1. In3Ga2AlSb6 (C222): HSE06 theoretical band gap 0.6 eV
2. P₂Se (P2₁/m, #11), -0.75% biaxial strain in the (001) plane: r²SCAN+D3(BJ) maximum distance from Se to its first-shell neighbors 2.308 angstrom, strain along the (001) plane normal 0.349 %
3. LaIBr₂ (Cmc2₁, #36), +2% uniaxial strain along [100]: HSE06+D3(BJ) V/N 33 A^3/atom
4. intermetallic Sr₂Pt₂Al (Immm, #71): r²SCAN ΔH_f -0.9 eV atom⁻¹